Computed values

AM05 gives TaCoRe (No. 156) (remark: doubtful: it includes the strain energy of another functional's geometry) a formation energy from the elements of 0.11 eV atom⁻¹.

rev-vdW-DF2 predicts that B₂NP (No. 156) has a formation energy from the elements of 0.04 eV atom⁻¹.

DFT-PBEsol predicts that Ni2GeSi (Pmn21) (-0.75% uniaxial strain along [001]) has a density of states within about 0.2 eV of the Fermi energy of 0.281 states/eV per atom, a strain energy per atom of 0.223 meV per atom and a uniaxial normal stress (compression negative) of -0.913 GPa.

DFT-PBE gives CoPtSSe (No. 187) (remark: not the ground state; doubtful) a density of states within about 0.4 eV of the Fermi energy of 0.793 states/eV per atom and a largest on-site spin moment of 1.067 μ_B.